First-principles data

Q: What does r2SCAN+rVV10 give for CoCp2 adsorbed on a free monolayer of h-BN (coverage 0.74 per nm², intact)?
A: The shortest nonbonded distance from adsorbate C to surface B is 3.20 Å, the largest change in Co-C bond length on adsorption is 0.063 Å and the largest change in C-C bond length on adsorption is -0.032 Å.